First-principles data

r2SCAN meta-GGA run on amorphous form of InGaZnO4, Ga atom (bonded to 4 O; 3.00 Å from the defect) at an O vacancy (charge 0; the missing O was bonded to 1 In and 2 Zn; nearest metals Zn at 1.9 Å, In at 1.9 Å, Zn at 2.3 Å, Ga at 2.8 Å and Ga at 3.0 Å) (remark: not checked against measurements; a learned potential made the glass; with the core hole its sign may differ) finished: initial-state Ga 1s binding-energy shift (relative to its element's mean in the defect-free film) = 0.12 eV, initial-state Ga 1s binding-energy shift (relative to the same atom without the defect) = -0.02 eV